crystal, system, functional, remark, initial-state O 1s binding-energy shift (relative to its element's mean in the defect-free film) [eV], initial-state O 1s binding-energy shift (relative to the same atom without the defect) [eV]
amorphous In-Ga oxide (In:Ga = 1:5), "O atom (bonded to 3 Ga; 3.51 Å from the defect) at an O vacancy (charge +2; the missing O was bonded to 3 Ga; nearest metals Ga at 1.7 Å, Ga at 2.1 Å, Ga at 2.2 Å, Ga at 2.5 Å and Ga at 3.3 Å)", DFT (r2SCAN), "not checked against measurements; a learned potential made the glass; without the cell's charged background, about 0.2 eV higher per unit of positive charge; with the core hole its sign may differ", -0.19, -0.28